Formula; Space group; Case; Method; Result
Ga2Al5As7; C2; +3% biaxial strain in the (100) plane, other dimensions held; PBE0@PBE; calculated bandgap 2.3 eV
MoTaGeSi3; Amm2; -; DFT-PBE; ΔE_f -0.4 eV/atom